Simulation summary

Calculations on Ag2Cr3TaS8 (space group R-3m) (spins parallel) with HSE yield a net magnetic moment μ of 0.64 μ_B/atom.
With HISS, we obtain for Ba2MnS3 (space group Pnma) (on the lattice of Ba2ZnS3) a net magnetic moment μ of 0.83 μ_B/atom.
With AM05, we obtain for NbMoRuCo (space group F-43m) (-2.4% uniaxial strain along [111]) a net magnetic moment μ of 0.12 μ_B/atom.
With r²SCAN, we obtain for Co5Ni (space group Cmmm) (-0.8% uniaxial strain along [100]) a net magnetic moment μ of 1.67 μ_B/atom.
Calculations on IrCo6Ni5 (space group Cmmm) (+3% uniaxial strain along [001]) with r²SCAN yield a net magnetic moment μ of 1.31 μ_B/atom.
With rev-vdW-DF2, we obtain for Sr2CoO2Cl2 (space group I4/mmm) a net magnetic moment μ of 0.32 μ_B/atom.
With HSE, we obtain for Ce4Pt3Au (space group Pmm2) a net magnetic moment μ of 0.53 μ_B/atom.
Calculations on BaCaRuGaO6 (space group F-43m) with r²SCAN (remark: not the ground state) yield a net magnetic moment μ of 0.30 μ_B/atom.